First-principles data

Ca-La-Ni compound CaLaNi in Cmcm by HSE06 → ΔHf -0.21 eV atom⁻¹
CaBi2HfO6 in R3, -3.6% biaxial strain in the (0001) plane, other dimensions held by HSE06 (remark: without LO-TO splitting) → highest Γ-point phonon frequency 694 cm⁻¹